Simulation summary

formula, symmetry, method, remark, formation energy [eV/atom]
Li2Nb2O3Te3, R3, DFT (r2SCAN), doubtful: it includes the strain energy of another functional's geometry, -1.4
MoMnNi2, Pmmm, DFT-PBEsol, not the ground state, 0.0
ordered NaTa0.5Nb0.5O3, C2, DFT-PBE, -, -2.6
ordered Ba0.5Sr0.5HfO3, Imm2, BLYP, -, -3.7